Computed values

When YCuW2O8 (P-1, #2) is calculated with DFT-PBEsol, the ΔE_f is -2.30 eV/atom.
We ran DFT-PBEsol on NdTeCl (P4/nmm, #129) and found that its ΔE_f is -1.87 eV/atom.
We ran HSE06+D3(BJ) on HfZr2S2Te2Se2 (Cm, #8) (remark: doubtful: it includes the strain energy of another functional's geometry) and found that its ΔE_f is -1.45 eV/atom.
When RuCu5 (C2/m) is calculated with PET-OMAD-S (machine-learned potential), the ΔE_f is 0.14 eV/atom.
We ran DFT-PBEsol on Ti5Ga11 (P4mm, #99) and found that its ΔE_f is -0.46 eV/atom.
When a two-dimensional crystal of Sn2S2SeTe (Pm, #6) (1L) is calculated with PET-MAD-S 1.6 (machine-learned potential) (remark: doubtful: it includes the strain energy of another functional's geometry), the ΔE_f is -0.33 eV/atom.
We ran DFT-r2SCAN on Al3As2Sb (Pmn2_1, #31) and found that its ΔE_f is -0.49 eV/atom.
We ran PET-OMAD-S+D3(BJ) (machine-learned potential) on Mg2Cd2STe3 (Cm, #8) and found that its ΔE_f is -0.63 eV/atom.
We ran DFT-r2SCAN on CsRb3Br4F4 (Amm2, #38) and found that its ΔE_f is -2.02 eV/atom.
We ran DFT-HSE06 on YCuAs2 (I4/mmm, #139) (remark: doubtful: it includes the strain energy of another functional's geometry) and found that its ΔE_f is -0.96 eV/atom.
We ran DFT-HSE06 on Au2CuAg5 (I4/mmm) and found that its ΔE_f is -0.02 eV/atom.
When Nb5VMo6Si4 (C2, #5) is calculated with r2SCAN+D3(BJ), the ΔE_f is -0.47 eV/atom.
We ran MACE-MPA-0 (machine-learned potential) on ScTi3 (Cmcm, #63) and found that its ΔE_f is 0.06 eV/atom.
When SrCa2Ni9 (R-3m, #166) is calculated with DFT-r2SCAN, the ΔE_f is -0.07 eV/atom.
We ran MACE-MPA-0+D3(BJ) (machine-learned potential) on LiBa4Bi3O12 (Im-3m, #229) and found that its ΔE_f is -2.04 eV/atom.
We ran rev-vdW-DF2 on Ti4IrRh (P4/mmm, #123) (remark: doubtful: it includes the strain energy of another functional's geometry) and found that its ΔE_f is -0.68 eV/atom.
When MgSc4PdCu2 (R-3m, #166) is calculated with DFT-PBEsol, the ΔE_f is -0.34 eV/atom.
We ran rev-vdW-DF2 on CdZn4SeTe4 (Imm2) (remark: doubtful: it includes the strain energy of another functional's geometry) and found that its ΔE_f is -0.47 eV/atom.
We ran OFR2 on LaTiSb2 (P4/nmm, #129) (remark: doubtful: it includes the strain energy of another functional's geometry) and found that its ΔE_f is -0.88 eV/atom.
We ran DFT-PBEsol on YScRuAg (P4mm, #99) and found that its ΔE_f is -0.43 eV/atom.
When Ge3Si6C (R3m, #160) is calculated with optPBE-vdW (remark: doubtful: it includes the strain energy of another functional's geometry), the ΔE_f is 0.23 eV/atom.
We ran DFT-r2SCAN on Y3Cu3AlIn2 (Amm2, #38) and found that its ΔE_f is -0.51 eV/atom.
When RhAsP (P2_1/c, #14) is calculated with rev-vdW-DF2 (remark: doubtful: it includes the strain energy of another functional's geometry), the ΔE_f is -0.59 eV/atom.
When Ga2Ti2O7 (P2_1/c, #14) is calculated with DFT-PBEsol, the ΔE_f is -2.49 eV/atom.